Calculated properties

Calculations on YAg4In (F-43m) with optB88-vdW yield a volume per atom of 20 Å^3/atom. With HSE06, we obtain for SrMg2PtGa (I4mm) a calculated electronic band gap of 0.0 eV.